We ran TM on GaHg₂CuTe₂S₂ (C2) (remark: doubtful: it includes the strain energy of another functional's geometry) and found that its mixing enthalpy with respect to I4̄2m CuHg₂GaS₄ and I4̄2m CuHg₂GaTe₄ is 13.24 meV per atom.